[LAK] cubic MgTi3C (No. 221), using the Ti3AlC cell parameters: near-Fermi-level density of states (DOS, window half-width ≈ 0.2 eV) = 0.508 states/eV per atom
[hybrid DFT (HSE06)] Pt2AgSn (Fm-3m): near-Fermi-level density of states (DOS, window half-width ≈ 0.2 eV) = 0.313 states/eV per atom, ⟨vF⟩ = 11.80 10⁵ m/s